Cs₂Hg₂GeBr₄ (space group I4/mmm, No. 139); r2SCAN+rVV10; electron occupation of the 5p subshell per cesium atom: 6.0; centre of gravity of the occupied Cs 5p states with respect to the top of the valence band: -8.35 eV; electron occupation of the 5d subshell per mercury atom: 10; centre of gravity of the occupied Hg 5d states with respect to the top of the valence band: -6.41 eV; electron occupation of the 4s subshell per germanium atom: 1.9; centre of gravity of the occupied Ge 4s states with respect to the top of the valence band: -7.31 eV